DFT results

HSE06 + transition-state theory with a kT/h prefactor predicts that a near-interface Ge dangling bond backed by three O, GeO2 on Ge(001) (3.7 Å into the amorphous GeO2 from interface 2, total charge 0, reaction: Ge-H → bare Ge + H on a nearby anion) (remark: one path at one site in one model; not checked against measurements) has a log10(k_f/s⁻¹) with zero-point energy correction at 125 °C of -0.2 and a log10(k_f/s⁻¹) with zero-point energy correction at 400 °C of 5.4.